DFT results

Task: estimate the RPA@r2SCAN result for NbIrCuAl in P4/nmm.
Answer: total energy with respect to the F-43m-ordered phase 95.14 meV atom⁻¹